Simulation summary

BaLaZn2Si2 [P-3m1, #164] (-1% (0001) biaxial strain) was studied in GGA-PBEsol, where its density of electronic states g(E) within roughly 0.2 eV on either side of the Fermi level equals 0.630 states/eV per atom, its elastic strain energy equals 2.250 meV/atom and its average in-plane stress (tensile positive) equals -1.555 GPa.